In the lab, Al0.5In0.5N (alloy, wurtzite, P63mc) shows an optical gap of 2.56 eV (film, sputtered on sapphire, degenerate n-type 10^20-10^21 cm-3, Burstein-Moss shifted). InAlN2 (P3m1) was studied in HSE06@PBE, where its calculated energy band gap equals 2.08 eV.

In the lab, ZnS (phase not stated) shows a band gap of 3.6 eV (300 K). ZnS (P6_3/mmc, #194) was studied in LDA, where its calculated energy band gap equals 0.15 eV.

Within PBEsol, InKS2 (I-42d, #122) is found to have a heat of formation of -0.92 eV/atom.

Within LDA, AlCoRuTa (P4mm, #99) is found to have a heat of formation of -0.50 eV/atom.

Within MACE-MPA-0 (machine-learned potential), HfGeSi4Sb8 (I-4, #82) (remark: without LO-TO splitting) is found to have a maximum zone-center phonon frequency (no LO-TO splitting) of 306 cm-1.

Within SevenNet-l3i5 (machine-learned potential), SiTeO4 (Cmmm, #65) is found to have a heat of formation of -1.54 eV/atom.

Zr3HfO8 (R-3m, #166) was studied in PBEsol, where its hole effective mass (harmonic mean over directions) equals 0.706 m₀.

SnPbSTe (Pmmn, #59) (uniaxially strained by -1.2% along [001]) was studied in PBE (remark: without LO-TO splitting), where its maximum zone-center phonon frequency (no LO-TO splitting) equals 161 cm-1.